DFT results

Formula & Method & Energy required to liberate one O2 molecule [eV per molecule] & First-step weight loss due to O2 release [%] \\
\hline
monoclinic AgO & r2SCAN & 0.36 & 6.5 \\